Simulation summary

Task: estimate the r2SCAN+rVV10 result for the (101) surface of Cu2InGaTe4 (I-4) (ending in Cu over Te, from the bulk band edges).
Answer: electron affinity (EA) 4.1 eV

Task: estimate the DFT (r2SCAN) result for the (001) surface of In2Mg4N (I41/amd) (In termination above Mg).
Answer: scalar surface stress ½ Tr f (positive if tensile) 1.7 N/m

Task: estimate the r2SCAN with HSE06 band edges result for a carbon-for-silicon substitution (CSi) in α-silicon nitride (P31c) (Wyckoff 6c, x = 0.08, y = 0.51, z = 0).
Answer: (0/−1) charge transition level above the VBM 4.39 eV, (0/−1) charge transition level below the CBM 1.75 eV, (−1/−2) charge transition level above the VBM 4.92 eV and (−1/−2) charge transition level below the CBM 1.22 eV

Task: estimate the r2SCAN with HSE06 band edges result for Pt vacancy in PtSi3As2 (P1) (site 1a at 0 0 0).
Answer: full width at half maximum of the emission band at 300 K for hole capture at charge -1 0.26 eV

Q: What does r2SCAN with HSE06 band edges give for Al on Pb's site in Li8PbO6 (R-3) (remark: further charges may be stable)?
A: The unpaired-spin count for q = +1 is 2, the unpaired-spin count for q = 0 is 1 and the unpaired-spin count for q = -1 is 0.00.

Q: What does hybrid DFT (HSE06) give for the (01-12) surface of Li3AlH6 (lithium aluminum hexahydride) (R-3) (LiH2 termination above Li, from the bulk band edges)?
A: The valence band maximum below the vacuum level is 5.5 eV.

Q: What does DFT (r2SCAN) give for a fluorine–oxygen defect pair (F_i–O_i) in Ge (germanium)?
A: The binding energy (F_i^+1 + O_i^0 ⇌ (F_i-O_i)^+1, isolated defects minus complex) is 0.58 eV and the binding energy (F_i^-1 + O_i^0 ⇌ (F_i-O_i)^-1, isolated defects minus complex) is 0.44 eV.

Q: What does r2SCAN with HSE06 band edges give for an oxygen-for-phosphorus substitution (OP) in chalcopyrite-type zinc silicon phosphide (at the allowed chemical potentials that minimize its formation energy)?
A: The defect formation energy with EF halfway between the VBM and CBM is 1.97 eV.

Task: estimate the r2SCAN with HSE06 band edges result for S on Te's site in Zn2TeS (Cm) (site 2a at 0.67 0 0.53, in the growth that favours it most).
Answer: defect formation energy with EF halfway between the VBM and CBM 0.22 eV

Q: What does r2SCAN with HSE06 band edges give for a chromium-for-bismuth substitution (CrBi) in Bi2O7Sr2 (Imma) (site 4b, x/a = 0, y/b = 0, z/c = 0.5) (remark: further charges may be stable)?
A: The (+1/0) charge transition level above the VBM is 1.32 eV and the (+1/0) charge transition level below the CBM is 0.35 eV.

Q: What does r2SCAN+rVV10 with HSE06 band edges give for a sulfur interstitial (S_i) in Bi2OS2 (P4/nmm)?
A: The (+4/0) charge transition level above the VBM is 0.59 eV and the (+4/0) charge transition level below the CBM is 0.70 eV.

Task: estimate the DFT (r2SCAN) result for a fluorine–hydrogen defect pair (F_O–H_i) in alpha-beryllium oxide.
Answer: metastable (+2/+1) charge transition level above the VBM 4.40 eV, metastable (+1/0) charge transition level above the VBM 2.60 eV, metastable (0/−1) charge transition level above the VBM 8.23 eV, metastable (−1/−2) charge transition level above the VBM 7.35 eV and metastable (−2/−3) charge transition level above the VBM 8.73 eV